The reaction SiMe2(NMe2)2 → SiMe2(NMe2)* + NMe2* (SiMe2(NMe2)2 = bis(dimethylamino)dimethylsilane) on disordered RuO2 layer on Ru(0001), with 3.8 OH per nm² (a model of ruthenium's native oxide) (1.57 nm² supercell) was studied in rev-vdW-DF2//r²SCAN+rVV10 (remark: r2SCAN+rVV10 missed its lab check on barriers; includes a change of the surface's moments; includes a rearrangement of the surface; its electronic state is in doubt; one patch of a glass that a learned potential made), where its activation energy from the adsorbed state equals 1.21 eV.